| crystal | case | functional | remark | participation of the named motion in the band [%] |
|---|---|---|---|---|
| alpha-cristobalite SiO2 (101) surface carrying 4.9 × 10¹⁴ single silanols/cm² | band of the rock of CH3 bonded to C (the higher in wavenumber of 2 such; one mode per cell) at the reacting site after the step O-H* + Hf(MeCp)2Me(OMe) → O-Hf(MeCp)Me(OMe)* + MeCpH, 1.6 nm² cell | r2SCAN+rVV10 | the product may have lower forms | 77 |
| hydroxylated α-Al2O3(0001), with 15.3 bridging OH per nm² | band of the bend of OH bonded to two Al (mixed with the rock of CH3 bonded to Si; the 3rd highest in wavenumber of 3 such; 5 modes per cell) at the reacting site before the step O-SiMe3* + Al2Me6 → O-Al2Me5* + SiMe4 (earlier: SiMe3(NMe2) binds at O-H and loses NMe2 as HNMe2), 1.4 nm² cell | r2SCAN+rVV10 | - | 57 |